| compound | space group | case | functional | result | experiment |
|---|---|---|---|---|---|
| IrSiS | P2₁/c | - | r2SCAN+rVV10 | cell volume per atom 15.6 A^3/atom | - |
| NiFeN | P4/mmm | - | r²SCAN | bulk modulus B_0 199 GPa | - |
| rock-salt AgBr | Fm3̄m | - | a fit to the RPA's screening (on r2SCAN's bands) | range-separation parameter of the model dielectric function 1.29 Å⁻¹ | - |
| AgFeCl₃ | R3c | - | r²SCAN | maximum atomic magnetic moment μ_max 3.50 Bohr magnetons; magnetization 0.00 T; energy gain of the FM state over the most stable alternative spin configuration -53 meV per magnetic atom | - |
| CoSb2-type RhP₂ | - | - | r²SCAN | mass density 6.04 g/cm3; decomposition energy ΔE_d (compound minus competing phases) -38 meV/atom; cohesive energy of the solid 4.81 eV/atom | density 6.12 g/cm³ (arsenopyrite, 298 K) |
| V₄SiSb₂ | I4/mcm | no spin | r²SCAN | E_f -0.35 eV/atom | - |
| KRhO₃ | Pm3̄m | - | r²SCAN | mass density 5.26 g/cm3; cohesive energy of the solid 3.93 eV/atom; total DOS at the Fermi energy 0.28 per eV per atom | - |
| RbPdAuCl₄ | P2₁/m | - | r²SCAN | cell volume per atom 30.4 A^3/atom | - |